First-principles data

hexagonal copper thiophosphate (Cu3PS4) [P6_3mc]; r²SCAN+rVV10; magnetic moment 0.00 Bohr magnetons per atom